First-principles data

Formula & Space group & Case & Functional & Remark & one-third of the trace of the high-frequency dielectric tensor & Static refractive index n(0) averaged over directions & measured \\
\hline
In$_{2}$S$_{3}$ & Imm2, no. 44 & +1% uniaxial deformation along [100] & GGA-PBEsol & doubtful & 6.561 & 2.562 & In2S3 (β, I41/amd): electronic permittivity = 6.5 (300 K, n-type); In2S3 (γ, P-3m1): refractive index = 3.06 (300 K, As-doped) \\